Computed values

| Compound | Space group | Functional | Bulk modulus [GPa] |
|---|---|---|---|
| ordered Sn0.5Ge2.5Pb2 | I-4m2 | SevenNet-0 (machine-learned potential) | 42 |
| TaTiW2 | Pmmm | EAM (force field) | 209 |
| Al3La2O9Y | P4/mmm | MACE-MPA-0 (machine-learned potential) | 196 |
| Y4Sc3AlN8 | P2/m | PET-OMat-S (machine-learned potential) | 168 |